Calculated properties

Calculations on Sb on Si's site next to interstitial C in diamond cubic Si (space group Fd-3m) (charge +2, spin 1/2, about Cs symmetry, nucleus: Si with 4 Si at 2.29 to 2.36 Å, 3.39 Å from the atom with the most spin, mean of 2 alike) with DD-PBE0 on HSE06 geometries (remark: the isotropic part lacks core polarization) yield a ²⁹Si isotropic hyperfine coupling constant of -30.5 MHz and a ²⁹Si anisotropic hyperfine parameter b (with A∥ = a + 2b) of -4.16 MHz.